First-principles data

* YOBr [P4/nmm]: GAM V/N 22.5 Å³ per atom
* Zr4GaGeC2 [P-6m2, no. 187], using the Zr4GaSnC2 cell parameters: HSE03 DOS within ~0.2 eV of E_F 0.310 states/eV per atom
* SrAg3Si2 [P6/mmm, no. 191]: vdW-DF2 DOS within ~0.2 eV of E_F 0.515 states/eV per atom
* RhSn2 [Fm-3m, no. 225]: HSE06 formation enthalpy -0.54 eV per atom